Computed values

HSE06+D3 predicts that MgLi₂SiTe₄ (I4̄) has a ΔE_f of -0.70 eV atom⁻¹.
r2SCAN+rVV10 gives a (010) slab of C₂O₇S (C2) a surface energy γ of 0.14 J m⁻².
r2SCAN+rVV10 gives the (0001) surface of Hf5Ti8Se12S14 (P-3m1) a surface energy γ of 0.18 J m⁻².
the study of doping limits (r2SCAN, against HSE06's band edges) gives thulium vanadate (I4₁/a) a Fermi-level limit for hole doping, measured upward from the top of the valence band of 1.24 eV and an n-type Fermi-level limit below E_C of -0.22 eV.
r2SCAN predicts that ZnCdMgAs₂ (P2₁/m) has a V/N of 20.7 Å³/atom.
r2SCAN predicts that GaLaTe₂ (R3̄m) has an elastic shear modulus of 19 GPa and a Young's modulus of 47 GPa.
evGW0 from r2SCAN gives SnSr₄O₆ (R3̄c) a smallest direct gap from eigenvalue self-consistent GW0 of 5.60 eV.
r2SCAN predicts that CaBeO2 (P3121) has a magnetic moment per atom of 0.00 μB/atom.
r2SCAN+rVV10 gives neutral v_Se in Mo₆AcLiSe₆S₂ (P1̄) a vacancy-induced Δμ_tot of 0.00 μB.
r2SCAN predicts that the (001) surface of Ag5MgBeAl5Te12 (C2) has a surface energy γ of 0.33 J m⁻².
r2SCAN predicts that TaKO₂ (P6₃/mmc) has a theoretical density of 8.35 g/cm^3, an E_compound − E_competing phases of 153 meV per atom and an E_coh per atom of 5.92 eV atom⁻¹.
r2SCAN predicts that the (111) surface of TlCd2O2(BO3) (Pbam) has a surface energy γ of 0.81 J m⁻².
r2SCAN predicts that TlIrTi₂ (I4/mmm) has a ΔE_f of -0.46 eV atom⁻¹.
G0W0 from r2SCAN gives 33R-SiC (R3m) (start: r²SCAN) a smallest vertical quasi-particle gap at the G₀W₀ level with an r²SCAN reference of 4.97 eV and an energy of the minimum direct gap above E_g in r²SCAN-based G₀W₀ of 1.32 eV. When SiC (cubic, F-43m) is measured, the smallest direct gap is 6.0 eV (300 K).
r2SCAN predicts that V₇S₈ (P3₁21) has a V/N of 16.2 Å³/atom.
r2SCAN predicts that GaMgCaSiAs (P3m1) has a ΔE_f of -0.68 eV atom⁻¹.
r2SCAN gives Ta₄Ni₅O₁₅ (R3̄) a ΔE_f of -2.24 eV atom⁻¹.
r2SCAN predicts that the (311) surface of Fe3Sn4 (C2/m) has a surface energy γ of 0.99 J m⁻².
r2SCAN gives W₃C₂ (P31m) a ΔE_f of 0.04 eV atom⁻¹.
r2SCAN predicts that Bi₃Pd (Cmce) (no spin) has a theoretical density of 11.24 g/cm^3, an E_coh per atom of 2.81 eV atom⁻¹ and an electronic density of states at the Fermi level N(E_F) of 0.491 per eV per atom.
r2SCAN+U+rVV10 gives zinc metavanadate (C2/c) a magnetic moment per atom of 0.00 μB/atom.
HSE06 gives vanadium(II) phosphate (R3̄m) a magnetic moment per atom of 0.00 μB/atom.
PBEsol, at the ground state's structure predicts that Gd₆O(CO₃)₆(OH)₄ (P3) has an estimated E_C − E_5d(Ce³⁺) of 0.88 eV.
r2SCAN predicts that GaIr2O6 (Cmmm) has a bulk modulus B_0 of 257 GPa.
RPBE gives a (0001) slab of GaAg₃Pt₃ (P6̄m2) (remark: on the Pt3Ag side of (0001), next to Pt) an activation barrier E_a for dissociating gaseous O₂ on the surface, calculated with the RPBE functional of 1.01 eV and a RPBE transition-state energy for O₂ dissociation of 1.01 eV.
r2SCAN predicts that the (0001) surface of Zr7W2Ge2C8 (P63/mmc) has a work function φ of 5.77 eV.
r2SCAN gives MoKO₃ (Pm3̄m) (remark: with most of the surface rearranged) an average surface energy of the equilibrium crystal shape of 0.92 J m⁻², a flatness of the equilibrium crystal shape of 1, a Wulff shape elongation of 1, a Wadell sphericity of the Wulff polyhedron of 0.96 and a formation energy of a 5 nm nanoparticle of -2.146 eV atom⁻¹.
B3LYP predicts that SnCa₂₇C₂₇Se₈ (P6̄m2) has a V/N of 19.7 Å³/atom.
r2SCAN predicts that Zr2Si2TeSe (P4mm) has a theoretical density of 5.85 g/cm^3, an E_compound − E_competing phases of 9 meV per atom, an E_coh per atom of 5.29 eV atom⁻¹ and an electronic density of states at the Fermi level N(E_F) of 0.15 per eV per atom.
r2SCAN+rVV10 gives neutral v_Cd in Al₂Cd₂Te₅ (C2) a vacancy-induced Δμ_tot of 1.98 μB.
HSE06 gives Ra3Mo2O9 (R-3c) a calculated bandgap of 4.34 eV.
r2SCAN predicts that a (211) slab of β-brass (ZnCu) (Pm3̄m) has a work function φ of 4.45 eV.